Simulation summary

[rev-vdW-DF2] Mn_5 on the (101) face of α-cristobalite SiO2, single silanol number 4.9 OH/nm², lowest-energy structure found, unreacted with the surface (remark: the same calculation in r2SCAN+rVV10 missed its lab check; rests on an intact structure that is metastable against reacting with the surface; its magnetic state differs between methods): cluster binding energy per atom vs. separated adatoms on the surface (positive = bound) = 1.10 eV, detachment energy of one atom to an isolated adatom = 1.89 eV, cohesive energy per atom of the adsorbed cluster, including its bonding to the surface, vs. free atoms (positive = bound) = 1.49 eV, E_3 + E_2 − EN (adsorbed clusters, N the total number of atoms) = 3.38 eV
[ωB97M-V//ωB97X-D3(BJ)] gas-phase dissociation InMe(nPr) → In(nPr) + CH3 (remark: not checked against measurements): dissociation energy at 0 K = 1.18 eV